Calculated properties

With rev-vdW-DF2, we obtain for Co2NF (No. 160) a volume per atom of 11.0 Å3/atom.

Calculations on AlCoRuNb (No. 99) (+2% strain along the [001] axis, no transverse cell relaxation) with DFT (PBEsol) yield a DOS within ~0.2 eV of EF of 0.784 states/eV per atom, a mean Fermi velocity ⟨vF⟩ of 2.726 10⁵ m/s, an E(ε) − E(0) of 5.728 meV atom⁻¹ and a σ_uniaxial (tensile > 0) of 6.836 GPa.